Simulation summary

Calculations on Hf2SnPtSe8 (P2/m, monoclinic) with vdW-DF yield an atomic volume of 27.3 A^3/atom.
With HSE06 hybrid DFT, we obtain for Mg2STe (P3m1, trigonal) (-1% uniaxial strain along [0001]) an atomic volume of 27.7 A^3/atom.
With SevenNet-0 (machine-learned potential), we obtain for Cu3AuSb8 (C2/m, monoclinic) (remark: doubtful: it relaxed to a cell whose proportions differ from the given one's by over 8%) an atomic volume of 24.0 A^3/atom.
Calculations on LiAgPb2I6 (R3, rhombohedral) (at 6 GPa) with r2SCAN+SOC yield an atomic volume of 31.7 A^3/atom.
With GGA-PBEsol, we obtain for Ag2HgGeTe3S (Cm) an atomic volume of 28.6 A^3/atom.
With GGA-PBEsol, we obtain for La2AlNiO6 (C2/m, monoclinic) an atomic volume of 11.0 A^3/atom.
Calculations on Rb2NaIrF6 (Fm-3m, cubic) with ωB97X yield an atomic volume of 15.8 A^3/atom.
Calculations on Rb2PdCl2FBr (Amm2, orthorhombic) with PET-MAD-S 1.6+D3(BJ) (machine-learned potential) yield an atomic volume of 28.6 A^3/atom.